At the r²SCAN+rVV10 level, SiI4 adsorbed on bare α-Al2O3(0001) (coverage 0.73 per nm², reacted: split into SiI3 (on Al and O) and I (on Al), 1 I-Si bond opened) (remark: not checked against measurements; other products may be lower) shows a reactive adsorption energy relative to the gas-phase molecule (negative = exothermic) of -2.99 eV.

According to r²SCAN+rVV10, the 4-layer hexagonal (4H) form of YScO3 (stress-free, space group P31c) (remark: not checked against measurements; the 4H hexagonal cell is probably only metastable; the 4H hexagonal cell's phonons weren't tested) has a min. lattice const. of 5.523 Å, a second-longest unit-cell edge of 5.523 Å, a max(a, b, c) of 9.990 Å, a unit-cell volume per formula unit (V/Z) of 65.98 Å3 and a largest displacement magnitude u_max from ideal positions of 1.16 Å.

At the ωB97X-D3(BJ) level, gaseous CdCl (name: cadmium monochloride) shows a zero-point energy correction of 0.020 eV and an ω_harm of 325 cm-1.

According to ωB97X-D3(BJ), the gas-phase reaction CoCp(CO) + Si(NH2)(OSiH3)3 → CoH(NHSi(OSiH3)3)Cp(CO) (second reactant: a molecular model of an amino group on oxide; surface modeled: silicon oxynitride) has an atomic charge of Co in the first reactant from Hirshfeld population analysis of 0.15 e, a H–N bond length (reacting bond, second reactant) of 1.01 Å and a Mayer bond order of the reacting H-N bond in the second reactant of 0.93.

At the optB88-vdW//rev-vdW-DF2 level, splitting of CHCHO* into co-products HCO* and CH* on the (111) face of platinum (remark: not checked against measurements) shows a surface reaction energy ΔE, each adsorbate in its own cell of -0.52 eV.

According to rev-vdW-DF2, CH3CH(CH2)NCHCNC(CH2)CH2 adsorbed on Ni(111) has a shortest interfacial C–Ni bond, adsorbate C to surface Ni of 1.90 Å, a shortest interfacial N–Ni bond, adsorbate N to surface Ni of 1.92 Å, a largest C-C bond length inside the adsorbate of 1.54 Å and a max. C-N bond length (adsorbate) of 1.49 Å.

At the optB88-vdW//PBE0-D3(BJ) level, the gas-phase reaction SiH2Br2 → SiBr2 + H2 (remark: the same calculation in ωB97M-V missed its lab check on main-group barriers) shows a ΔH‡(298 K), single step of 262.2 kJ mol⁻¹.

At the r²SCAN on HSE06 geometries level, substitutional Y on the Hf site in monoclinic hafnium(IV) oxide [P2_1/c, #14] (charge +1, spin 1, about C1 symmetry, nucleus: O with 2 Hf at 2.04 to 2.25 Å and 1 Y at 2.27 Å, 2.81 Å from the atom with the most spin) (remark: a lower, rearranged state exists) shows a ¹⁷O nuclear quadrupole coupling e²Qq/h of -7.09 MHz and an atomic spin population (Voronoi partitioning) of 0.485 electrons.

According to r²SCAN with HSE06 band edges, the B interstitial in GaAl7N8 [Cm, #8] (an ordered alloy, in the growth that favours it most, with chemical potentials relative to the elements of -1.45 eV for B) (remark: a lower state may be missing; not checked against measurements) has an energy of formation for net charge +2 with the electron chemical potential at the VBM of 1.09 eV, an energy of formation for net charge +1 with the electron chemical potential at the VBM of 4.02 eV, an energy of formation for net charge 0 with the electron chemical potential at the VBM of 7.54 eV, an energy of formation for net charge -1 with the electron chemical potential at the VBM of 11.62 eV, an energy of formation for net charge -2 with the electron chemical potential at the VBM of 16.93 eV and a formation energy (EF = Eg/2) of 6.32 eV.

At the PW6B95-D3(BJ)//ωB97X-D3(BJ) level, the gas-phase oxidative addition Mo(CO)5 + CH3CH2I → Mo(C2H5)I(CO)5 (remark: the same calculation in ωB97M-V missed its lab check on transition metals' reaction enthalpies; a species has a lower, rearranged form) shows a 298 K reaction enthalpy of -35.7 kJ mol⁻¹.

At the r²SCAN on HSE06 geometries level, interstitial Cu in alpha-quartz SiO2 [P3221] (charge 0, spin 1/2, about C2 symmetry, nucleus: O with 2 Si at 1.61 to 1.62 Å, 3.35 Å from the atom with the most spin, mean of 2 alike) (remark: this charge is never the stable one; in a test radical the isotropic part was over 25% off the all-electron value) shows a ¹⁷O isotropic hyperfine coupling constant of -7.35 MHz and an electron–nuclear dipolar coupling constant T for ¹⁷O (A∥ = A_iso + 2T) of -0.87 MHz.

According to r²SCAN + Boltzmann transport, CaRh2Ge2 [I4/mmm, #139] (remark: this method missed its lab check) has an electron mean free path λ along a at 295 K, from the ρλ product and the phonon-limited resistivity of 12.9 nm, an EMFP at 295 K, ∥ c (ρλ product / phonon-limited resistivity) of 16.3 nm, a current-weighted electron MFP along a at 295 K of 13.9 nm and a λe along c (current-weighted, T = 295 K) of 16.6 nm.

According to optB88-vdW//rev-vdW-DF2, MoF adsorbed on Mo(110) already carrying 3.6 F adatoms per square nanometre (1.12 nm² cell) (remark: the same calculation in rev-vdW-DF2 missed its lab check on clean surfaces) has an energy of formation from Mo(s), HF(g) and H2(g) of -0.51 eV and a ΔE_ads relative to the clean surface (positive = weaker adsorption) of -0.01 eV.

At the PBE0-D3(BJ)//ωB97X-D3(BJ) level, the dissociation of gaseous CH2(SiH3)2 into CH2SiH3 and SiH3 (parent molecule: 1,3-disilapropane) (remark: not checked against measurements) shows a bond dissociation energy (BDE) at 0 K of 3.59 eV.

According to r²SCAN, a pair made of a substitutional Pt impurity and a substitutional S impurity in diamond cubic elemental silicon [Fd-3m, #227] (charge +2) (remark: such values missed their lab check; one k-point can split like atoms by about 0.3 eV; the frozen core may make Si's shifts 10 to 20% too large) has an initial-state contribution to the Si 2p XPS binding-energy shift from the pristine crystal, averaged over 3 atoms 2.9 Å from the defect centre of 1.44 eV, an initial-state contribution to the Si 2p XPS binding-energy shift from the pristine crystal, averaged over 3 atoms 3.1 Å from the defect centre of 0.84 eV, an initial-state contribution to the Si 2p XPS binding-energy shift from the pristine crystal, averaged over 2 atoms 3.9 Å from the defect centre of 0.61 eV, an initial-state contribution to the Si 2p XPS binding-energy shift from the pristine crystal, averaged over 5 atoms 4.0 Å from the defect centre of 0.57 eV and an initial-state contribution to the Si 2p XPS binding-energy shift from the pristine crystal, averaged over 3 atoms 4.7 Å from the defect centre of 0.48 eV.

At the r²SCAN level, substitutional C on the N site in β-trisilicon tetranitride (on the N site with 3 Si neighbours at a mean 1.74 Å, net spin 1 μB at charge 0 and 0 μB at charge -1, in a metastable form at charge 0) (remark: such energies were too low in their lab check) shows a vertical PL energy, conduction band electron captured by the defect at q = 0 of 2.79 eV, an optical ionization energy (vertical) for electron detrapping from charge -1 of 4.28 eV, a vertical optical emission energy, defect to valence band, charge -1 before capture of 0.71 eV and a vertical valence-band-to-defect transition energy, initial charge 0 of 2.20 eV.